Computed values

* CdZrO3 in Pnma: GLLB-SC theoretical bandgap 4.71 eV
* WPdSi in Pnma: GGA-PBEsol formation energy from the elements -0.27 eV per atom
* Ca3Cd4In2 in C2/m: PET-OMAD-S (machine-learned potential) volume per atom 25.0 Å³ per atom
* BiCrCl<sub>6</sub> in C2: LAK electron effective mass 2.15 m_e
* magnesium orthostannate (Mg<sub>2</sub>SnO<sub>4</sub>) in Cmc2<sub>1</sub>: GGA-PBEsol (remark: doubtful) hole effective mass (harmonic mean over directions) 1.740 m_e
* Hf2Ti2BiSb in I4mm: WC average DOS within approximately ±0.2 eV of the Fermi level 0.636 states/eV per atom
* aluminium arsenate (AlAsO<sub>4</sub>) in C222<sub>1</sub>: MS2 formation energy from the elements -2.13 eV per atom [measured: AlAsO4 (P3121): formation enthalpy = -1431.1 kJ/mol (298.15 K)]
* CaH<sub>2</sub>F<sub>4</sub> in Fddd: PET-MAD-S 1.6 (machine-learned potential) volume per atom 10.5 Å³ per atom